Calculated properties

oxygen vacancy near the GeO2/Ge(001) interface, 5.1 Å into the amorphous GeO2 from interface 2, total charge 0, reaction: Ge-Ge + a free H atom → Ge• + H-Ge, or a bridge of H
functional: LC-ωPBE
remark: one path at one site in one model; the start is hardly a minimum; not checked against measurements
energy of the initial state relative to the neutral site alone and a free H atom: 0.02 eV